Calculated properties

compound, space group, case, experimental value, functional, remark, result
ordered Hf0.5Zr0.5Fe2, "F-43m, no. 216", -, -, GAM, -, calculated bandgap energy 0.00 eV
copper iron sulfide (Cu3FeS4), "I-42m, no. 121", -, -, DFT-PBEsol, -, magnetization M 0.33 μB per atom
Ir3Pb4 intermetallic, "R-3m, no. 166", keeping the Ir3Sn4 lattice, -, optPBE-vdW, -, average DOS within approximately ±0.2 eV of the Fermi level 0.466 states/eV per atom
NbCo, Pnma, -, -, MACE-MPA-0 (machine-learned potential), -, total-energy difference E − E_Pmma 16.94 meV atom⁻¹
strontium rhodium sulfide (SrRh2S6), "P-31m, no. 162", -, -, DFT-PBEsol, -, average DOS within approximately ±0.2 eV of the Fermi level 0.429 states/eV per atom; VRH shear modulus G 23.73 GPa; polycrystalline Young's modulus (Hill) 65.61 GPa; single-crystal elastic constant C11 144.5 GPa; single-crystal elastic constant C12 92.04 GPa; single-crystal elastic constant C13 63.00 GPa
Pd2Si (palladium silicide), "P-62m, no. 189", -1% biaxial strain parallel to (11-20), "unstrained Pd2Si (P-62m): band gap = 0 eV (a metal, no gap)", DFT-HSE06, -, calculated bandgap energy 0.00 eV
VMoB3, C2/m, -, -, DFT-r2SCAN, -, volume per atom 8.8 Å³ per atom
ZrNbSi2Bi2, "P4mm, no. 99", -, -, DFT-HSE06, -, average DOS within approximately ±0.2 eV of the Fermi level 0.230 states/eV per atom
Ni7Zn intermetallic, "Fm-3m, no. 225", -, -, DFT-PBEsol, -, single-crystal elastic constant C44 139.3 GPa; highest spin moment of any atom 0.457 μB; Poisson's ratio ν_H in the Hill approximation 0.306; isotropic aggregate V_P 6.067 km/s; transverse elastic wave velocity in the polycrystal 3.208 km/s; Θ_D (elastic) 486.1 K
NbCrW4CN5, "Pm, no. 6", -, -, DFT-r2SCAN, -, magnetization M 0.21 μB per atom
Ni4Au2Ag3 intermetallic, "C2/m, no. 12", keeping the Pd4Au2Ag3 lattice, -, DFT-HSE06, doubtful: the cell isn't fully relaxed, average DOS within approximately ±0.2 eV of the Fermi level 0.280 states/eV per atom; DOS spin polarization near E_F -8.55 %; highest spin moment of any atom 1.041 μB
B4P2AsSb, P3m1, -, -, DFT-HSE06, -, calculated bandgap energy 0.70 eV
HfTaSeTe3, "Pm, no. 6", -1% biaxial strain parallel to (001), -, r2SCAN+rVV10, -, average DOS within approximately ±0.2 eV of the Fermi level 0.440 states/eV per atom; strain energy E_s 1.921 meV atom⁻¹; mean in-plane stress (negative in compression) -1.194 GPa
keatite (SiO2), P43212, -1.5% uniaxial strain along [001], -, DFT-r2SCAN, doubtful, hole effective mass m_h* harmonically averaged over directions 3.556 mₑ
Mg3Zn3S4Se2, "P3m1, no. 156", -, -, DFT-PBEsol, -, E_form -1.03 eV atom⁻¹
zirconium chromium nitride (Zr4CrN5), "R-3m, no. 166", uniaxial strain ε = +2.4% along [0001], -, DFT-PBEsol, -, a 3.163 angstrom; c 38.83 angstrom; ρ 7.212 g cm⁻³; mean distance to the closest neighbouring atom 2.221 angstrom; minimum distance from N to its nearest neighbors 2.118 angstrom; longest N–X distance (X = first-shell neighbor) 2.289 angstrom